Simulation summary

- SrCd (110) surface in Pm-3m, 11.2 Å thick: r2SCAN density of states within about 0.2 eV of the Fermi level 0.886 states/eV per atom
- NaBS2 (sodium metathioborate) in P21/c, neutral missing sodium atom, 32-atom host supercell: PBEsol (remark: doubtful: the moment doesn't fit the electron count, so bands are partly filled on this k-mesh) net spin moment of the cell 0.675 μB, largest spin moment on one atom 0.106 μB
- Cd5S4Se (100) surface in Imm2, 4.2 Å thick: PBEsol+D3 (remark: doubtful: it includes the strain energy of another functional's geometry) surface energy 0.57 J/m2
- Mn2As (dimanganese arsenide) in P4/nmm, (100) slab, 7.1 Å thick: PBEsol surface energy 1.63 J/m2